formula  space group  system  theory  remark  D(E) averaged from about 0.4 eV below to about 0.4 eV above EF [states/eV per atom]
enargite-type Cu3SbS4  -  -  LDA  -  0.331
W3O8  P2/c  Ta substitutional on W (site 1 of 2), 16.7% Ta doping  r²SCAN  doubtful: the average over energy may be far from the value at the Fermi level itself, and can even change the other way  0.341